| formula | space group | case | theory | remark | result |
|---|---|---|---|---|---|
| tetragonal TaTiGe2Sb2 | P4mm | (001) surface plane, terminated by Sb over Ta | r²SCAN | - | electron work function 4.99 eV |
| β-copper(II) orthovanadate | - | neutral missing oxygen atom, 4e (0.02, 0.74, 0.55), O-rich environment | r²SCAN | - | E_form 2.73 eV |
| rhombohedral IrCo3Th8Se4 | R-3m | - | r²SCAN+rVV10 | - | density of states at the Fermi level with spin-orbit coupling 0.86 per eV per atom |
| orthorhombic ordered Hg0.5Cd0.5S | Pmn2_1 | (100) surface plane, terminated by HgCdS2 over HgCdS2, from the bulk band edges | r²SCAN+rVV10 | - | ionization potential (IP) 5.78 eV |
| rock-salt GeSe | Fm-3m | (311) surface, ending in half a plane of Se over Ge | r²SCAN | - | Se surface-atom displacement along the outward normal, referenced to the slab center -0.12 Å |
| trigonal Mo3Se4S2 | P3m1 | missing sulfur atom, 1b site (1/3, 2/3, 0.27) | DD-RSH-CAM | - | (0/−1) CTL above the VBM 0.60 eV; (0/−1) CTL below the CBM 0.31 eV |
| Ca2Pd2Ge | Fdd2 | (010) surface, ending in Ge over Ca | r²SCAN | - | electron work function 3.66 eV |
| tetragonal titanium trialuminide | I4/mmm | dilute-limit Nb incorporation | r²SCAN | it replaces Ti; with a chemical potential of -1.75 eV for the replaced atom | enthalpy of solution from the pure element -1.90 eV |